First-principles data

Compound  Space group  System  Method  Remark  Result  experiment
CaAs  P63/mmc  started as NiAs type  r²SCAN  -  density 3.610 g/cm³; mean distance to the nearest neighbour 3.020 Å; lattice constant a 3.888 Å; lattice constant c 8.083 Å; shortest distance from Ca to another atom 3.020 Å  -
D019 Mn3Ga  -  at p = 4 GPa  BEEF-vdW  not the ground state  net magnetic moment 2.20 μB/atom  Mn3Ga (Ni3Sn type (D0_19), P63/mmc) at ambient pressure: saturation moment per atom = 0.015 μB (0 K, from saturation magnetization)
Ba4P2S  Fd-3m  -  PBEsol  without LO-TO splitting  highest zone-center phonon frequency 238 cm-1  -
C8H6S2  P21/c  -0.75% uniaxial strain along [001]  LDA  -  calculated band gap 2.68 eV  -
Hf5Ag3  P4/mmm  -  PET-OMat-S (machine-learned potential)  -  volume 20.5 Å³/atom  -
ordered Ba0.8Ca0.2Te  R-3m  -  evGW@r2SCAN  -  calculated band gap 2.69 eV  -
Zr2NbSi2  P4/mbm  ε_[110] = -3.6%, uniaxial  MACE-MPA-0 (machine-learned potential)  -  energy relative to the unstrained cell 18.10 meV/atom; uniaxial stress, positive in tension -9.055 GPa  -
MnRh2In  P4/mmm  (001) biaxial strain, ε = +1%  HSE06  -  volume 15.6 Å³/atom  -
TaWMo2Se8  P-6m2  -  r2SCAN+rVV10  -  formation energy -0.75 eV/atom  -
HfTaGe  P4/nmm  at p = 7.5 GPa  LAK  -  density of states within about 0.2 eV of the Fermi level 0.310 states/eV per atom  -
W6IrRh  Pm-3  -  MACE-MPA-0 (machine-learned potential)  -  volume 15.3 Å³/atom  -
RbCuMnTe2  I-4m2  -  MACE-MPA-0 (machine-learned potential)  -  bulk modulus 22 GPa  -